First-principles data

We ran PBEsol on a neutral Sc vacancy (15-fold site) in Sc3Pd2Zn7 [C2/m] (36-atom cell, from the pure elements) and found that its formation energy E_f is 1.7 eV.

We ran PBEsol on a V_Rh× center (site 1 of 4) in rhombohedral SrLa₃Rh₈ intermetallic [R3m] (36-atom cell, μi = μi(pure element)) and found that its formation energy E_f is 1.8 eV.

When a Ga_Sb× center in rhombohedral gallium antimonide (GaSb) [R3̄m] (28-atom simulation cell, Ga-rich chemical potentials) is calculated with r2SCAN+D3(BJ)-ATM, the formation energy E_f is 0.8 eV.

When a V_Ag× center in cubic Zr₆AgIn intermetallic [Pm3̄] (32-atom cell, μi = μi(pure element)) is calculated with LDA (remark: doubtful: it includes the strain energy of another functional's geometry), the formation energy E_f is 3.3 eV.

When a neutral O vacancy (site 2 of 4) in CSiO4 [P21] (24-atom cell, from the pure elements) is calculated with MS2 (remark: doubtful: it includes the strain energy of another functional's geometry), the formation energy E_f is 4.4 eV.

We ran r²SCAN on a V_In× center (6-fold site) in monoclinic cadmium zinc indium oxide (CdZnIn₄O₈) [C2/m] (28-atom cell, μi = μi(pure element)) and found that its formation energy E_f is 9.1 eV.

When a V_Bi× center (site 1 of 2) in rhombohedral sodium ruthenium bismuth oxide (NaRuBi₂O₆) [R3] (30-atom cell, μi = μi(pure element)) is calculated with PBEsol, the formation energy E_f is 3.9 eV.

We ran PBEsol on a Sbᵢ× center in trigonal K₂Pb₂AsSb [P3m1] (24-atom cell, μi = μi(pure element)) and found that its formation energy E_f is 1.5 eV.

We ran vdW-DF-C09 on a V_Si× center (site 4 of 4) in orthorhombic GeSi₂ [Amm2] (36-atom simulation cell, Ge-rich chemical potentials) (remark: doubtful: it includes the strain energy of another functional's geometry) and found that its formation energy E_f is 2.9 eV.

When a Hᵢ× center in hexagonal ScAgGa intermetallic [P6̄m2] (36-atom cell, μi = μi(pure element)) is calculated with HSE06 (remark: doubtful: it includes the strain energy of another functional's geometry), the formation energy E_f is 0.1 eV.

When a Teᵢ× center in orthorhombic magnesium cadmium zinc telluride (MgCd₄Zn₂Te₇) [Imm2] (28-atom cell, μi = μi(pure element)) is calculated with PBEsol, the formation energy E_f is 1.7 eV.

When a Pᵢ× center in monoclinic InB₄P₅ [Cm] (30-atom cell, μi = μi(pure element)) is calculated with SG4 (remark: doubtful: it includes the strain energy of another functional's geometry), the formation energy E_f is 2.8 eV.